First-principles data

HSE06 hybrid DFT predicts that ordered RbGaBr<sub>2.5</sub>Cl<sub>0.5</sub> in P1 (remark: doubtful: it includes the strain energy of another functional's geometry) has a ΔH<sub>mix</sub> relative to RbGaCl<sub>3</sub> (C2/m) and RbGaBr<sub>3</sub> (C2/m) of -0.048 meV atom⁻¹.